DFT results

formula & symmetry & theory & remark & result \\
\hline
NiCoP$_2$ & Pmc2$_1$ & DFT (r2SCAN) & - & partial DOS of Co 3d states at E$_F$ per eV and Co atom 0.72; partial DOS of Ni 3d states at E$_F$ per eV and Ni atom 0.40; partial DOS of P 3p states at E$_F$ per eV and P atom 0.28 \\
ZrNb2Te6 & C2/m & r²SCAN+rVV10 & metallic, and in good metals electrons carry most of the heat & Pugh's ductility index (B/G) 1.32; longitudinal wave speed c$_L$ 3.06 km/s; transverse speed of sound 1.88 km/s; mean sound velocity v$_m$ 2.07 km/s; Debye temperature 203 K; lower limit of lattice thermal conductivity 0.41 W/mK \\
In$_4$AuCu$_2$ & R$\bar{3}$m & DFT (r2SCAN) & - & computed bandgap energy 0.00 eV \\
AlCu$_3$ & P4/mmm & DFT (r2SCAN) & - & shortest Cu–Al distance 2.57 Å; shortest Cu–Cu distance 2.57 Å \\
AlZr$_2$Hf & P4/mmm & DFT (r2SCAN) & - & mean net atomic charge of Hf from Bader analysis 0.05 e; mean net atomic charge of Zr from Bader analysis 0.44 e; mean net atomic charge of Al from Bader analysis -0.94 e \\
In$_2$RuY$_4$ & C2/m & DFT (r2SCAN) & - & number of electrons in occupied 5p states per In atom 2.5; normalized first moment of the occupied In 5p projected density of states about E$_F$ -1.70 eV \\
RhPd$_3$Bi$_2$O$_8$ & P$\bar{1}$ & DFT (r2SCAN) & - & interband part of Im ε(ω) at a photon energy of 3 eV 6.7; interband part of Im ε(ω) at a photon energy of 5 eV 9.1 \\
Fe$_2$ZrB$_2$ & I4/mmm & DFT (r2SCAN) & metallic, and in good metals electrons carry most of the heat & Pugh's ductility index (B/G) 1.59; longitudinal wave speed c$_L$ 7.64 km/s; transverse speed of sound 4.47 km/s; mean sound velocity v$_m$ 4.96 km/s; Debye temperature 670 K; lower limit of lattice thermal conductivity 1.9 W/mK \\
Sn$_2$Al$_2$Ca$_2$O$_9$ & Pbcn & DFT (r2SCAN) & - & mean net atomic charge of Ca from Bader analysis 1.61 e; mean net atomic charge of Al from Bader analysis 2.56 e; mean net atomic charge of Sn from Bader analysis 2.56 e; mean net atomic charge of O from Bader analysis -1.50 e \\
SnAu$_2$Y$_2$ & P4/mbm & hybrid DFT (HSE06) & - & computed bandgap energy 0.00 eV \\
Sr3Ni2P3 & Cmcm & DFT (r2SCAN) & - & spectral reflectance R(λ) at 450 nm 34 %; spectral reflectance R(λ) at 550 nm 38 %; spectral reflectance R(λ) at 633 nm 39 %; spectral reflectance R(λ) at 650 nm 40 % \\
WDyB$_4$ & Pbam & r²SCAN shifted to the HSE06 gap & - & a-axis refractive index at 589 nm 3.55; n$_b$(589 nm) 4.09; RI at 589 nm (along c) 3.73 \\